DFT results

## monoclinic O2Zr, N_O-Cl_O associate, charge +3, spin 1/2, on the O site with 3 Zr at a mean 2.09 Å and the O site with 3 Zr at a mean 2.09 Å, about C1 symmetry, nucleus: Zr with 7 O at 2.07 to 2.29 Å, 3.02 Å from the atom with the most spin
DFT-HSE06 results
remark: the isotropic part lacks core polarization
axial ⁹¹Zr hyperfine coupling b (A∥ = a + 2b): -1.78 MHz

## ordered Hf0.5Zr0.5O2 [Pc, monoclinic], Si_Hf-Al_Zr associate, polar orthorhombic phase, Hf and Zr in alternate (001) planes, charge 0, spin 1/2, about C1 symmetry, nucleus: Zr with 7 O at 2.03 to 2.33 Å, 3.58 Å from the atom with the most spin
DD-PBE0 on HSE06 geometries results
remark: a lower, rearranged state exists; the isotropic part lacks core polarization
axial ⁹¹Zr hyperfine coupling b (A∥ = a + 2b): -0.24 MHz